Calculated properties

spinel Rh₂MnO₄ (1 0 0), terminated by a half-occupied layer of Mn over 2 O | r2SCAN+U | surface energy σ: 1.60 J m⁻²
Fe₆ScGe₆ (101̄1) (P6/mmm, hexagonal), terminated by a half-occupied layer of Sc over Ge | r²SCAN | surface energy σ: 1.59 J m⁻²
C6H16Ag2Cl4N2 (P21/c), (10-2) surface, ending in 2 H (out of 3 H) over C, H (out of 3 H) and Cl | r2SCAN+rVV10 | surface energy σ: 0.22 J m⁻²
ZrMnP (Pnma), (001) surface, ending in Mn over P | r²SCAN | surface energy σ: 1.70 J m⁻²
NiC₆N₂H₄Br₂ (0 1 0) (Pmc2₁, orthorhombic), terminated by H (out of HBr) over C (out of 3 C), H, H, 2 C (out of 3 C), Br (out of HBr) and CN | r2SCAN+rVV10 | surface energy σ: 0.18 J m⁻²
Sc₂Cu₂Sr₃O₅S₂ (1 0 1) (I4/mmm, tetragonal), terminated by a half-occupied layer of Sr over O | r²SCAN | surface energy σ: 0.95 J m⁻²
C3H9Cl3MnN2O2 (Pca21), (100) surface, ending in H over H | r2SCAN+U+rVV10 | surface energy σ: 0.19 J m⁻²
InRbS₂ (1 1 0) (C2/c, monoclinic), terminated by 2 S over In | r2SCAN+rVV10 | surface energy σ: 0.50 J m⁻²
CuZrHfSi₄ (1 1 0) (Cmcm, orthorhombic), terminated by Hf over Si | r²SCAN | surface energy σ: 2.03 J m⁻²
fergusonite NbGdO₄ (0 1 0), terminated by 2 O over Gd | r²SCAN | surface energy σ: 0.79 J m⁻²
MgRhTeO6 (P-31c), (10-10) surface, ending in TeO2 (out of RhTeO4) over RhO2 (out of RhTeO4) and Mg2O4 | r²SCAN | surface energy σ: 1.36 J m⁻²
SnSCNF (0 1 0) (Pnma, orthorhombic), terminated by a half-occupied layer of SnSCNF over SnSCNF | r2SCAN+rVV10 | surface energy σ: 0.23 J m⁻²
RhNi₂S₄ (1 0 1) (Imma, orthorhombic), terminated by a half-occupied layer of Ni over Ni and 3 S | r²SCAN | surface energy σ: 0.87 J m⁻²
RuSrBa₂O₆ (1 0 0) (I4/m, tetragonal), terminated by O over O and Ba₂SrRuO₂ | r²SCAN | surface energy σ: 0.65 J m⁻²
C₁₄H₁₆N₂O₈Zn (1 2 0) (P1̄, triclinic), terminated by HO over H | r2SCAN+rVV10 | surface energy σ: 0.17 J m⁻²
CuGa3As2Se2 (P-4m2), (114) surface, ending in CuGa3As2Se2 over CuGa3As2Se2 | r²SCAN | surface energy σ: 0.56 J m⁻²